{"compound": "NaLiMn2S4", "space_group": "Pmm2", "system": "+1% (001) biaxial strain", "method": "PBE", "remark": "not the ground state", "density of states N(E) averaged over approximately EF ± 0.2 eV [states/eV per atom]": 0.424, "spin polarisation in the vicinity of the Fermi level [%]": 76.09, "largest local spin magnetic moment μ_spin [Bohr magnetons]": 3.762, "strain energy per atom [meV atom⁻¹]": 0.575, "avg. in-plane stress (+ = tension) [GPa]": 0.833}
{"compound": "RuFeBr6", "system": "two-dimensional (2D) nanosheet, -1.6% equibiaxial in-plane strain", "method": "HSE06", "remark": "doubtful", "theoretical bandgap energy [eV]": 0.00}
{"compound": "SrPbRu2O6", "space_group": "I-42m", "system": "-0.5% (001) biaxial strain", "method": "PBE", "magnetization M [μ_B/atom]": 0.36}
{"compound": "TiAl", "space_group": "P-6m2", "method": "PBEsol", "magnetization M [μ_B/atom]": 0.00}
{"compound": "Pb2OS", "space_group": "P-4m2", "method": "LAK", "remark": "doubtful: it includes the strain energy of another functional's geometry", "formation energy per atom [eV/atom]": -0.70}
{"compound": "α-Ga2O3", "space_group": "R-3c", "system": "+2% uniaxial strain along [0001]", "method": "AM05", "orientationally averaged effective hole mass (harmonic average) [m0]": 1.296}
{"compound": "SnSiO4", "space_group": "F222", "system": "-1% (001) biaxial strain", "method": "PBE", "strain energy per atom [meV atom⁻¹]": 0.835, "avg. in-plane stress (+ = tension) [GPa]": -0.646}
{"compound": "Re3Te2Se2Br", "system": "sheet, +1% biaxial strain in its plane", "method": "HSE06@PBE", "theoretical bandgap energy [eV]": 1.61}
{"compound": "delta-gallium selenide", "space_group": "P63mc", "experimental value": "GaSe (phase not stated): formation enthalpy -35 kcal/mol (298 K, combustion calorimetry)", "method": "PBE+D4", "remark": "doubtful: it includes the strain energy of another functional's geometry", "formation energy per atom [eV/atom]": -0.56}
{"compound": "α-iron(III) fluoride", "method": "LDA", "remark": "not the ground state", "theoretical bandgap energy [eV]": 0.28}
{"compound": "Hf4AuAgAl6", "space_group": "C2/m", "system": "+1% biaxial strain in the (001) plane", "method": "MACE-MPA-0 (machine-learned potential)", "mean atomic volume [A^3/atom]": 17.8}
{"compound": "Zn2Ga3AlO8", "space_group": "R-3m", "system": "-0.75% (0001) biaxial strain", "method": "PBE0@PBE", "theoretical lowest direct band-gap energy E_dir [eV]": 5.585}
{"compound": "MnCo", "space_group": "Pm-3m", "method": "LDA", "density of states N(E) averaged over approximately EF ± 0.2 eV [states/eV per atom]": 1.015, "mean Fermi velocity ⟨vF⟩ [10⁵ m/s]": 2.947, "spin polarisation in the vicinity of the Fermi level [%]": 76.22, "Voigt–Reuss–Hill shear modulus [GPa]": 115.5, "Young's modulus (Voigt–Reuss–Hill average) [GPa]": 299.7, "elastic stiffness c11 [GPa]": 348.3}
{"compound": "Ga2AlP3", "space_group": "P3m1", "method": "PBEsol", "remark": "without LO-TO splitting", "maximum zone-center phonon frequency (no LO-TO splitting) [cm^-1]": 439}
{"compound": "Sc2AlP3", "space_group": "P-6m2", "method": "PBE", "mean atomic volume [A^3/atom]": 18.4}
{"compound": "GeBiSbTe4", "system": "sheet, +3% uniaxial strain along a shortest lattice vector", "method": "PBE", "electron affinity [eV]": 4.43}